DFT results

Task: estimate the PET-OMat-S (machine-learned potential) result for Sc3AlN4 in C2/m (-0.8% biaxial strain in the (001) plane).
Answer: volume 10.7 Å³/atom

Task: estimate the AM05 result for B2 NiAl in Pm3̄m.
Answer: bulk modulus 173 GPa
In experiments on it, the bulk modulus is 166 GPa.

Task: estimate the r2SCAN result for SrTi₂HfO₆ in P4/mmm.
Answer: density of states within about 0.2 eV of the Fermi level 0.453 states/eV per atom

Q: What does PBEsol give for Hf₂CN in P4/mmm (-2.4% equibiaxial strain in (001))?
A: The volume is 11.3 Å³/atom.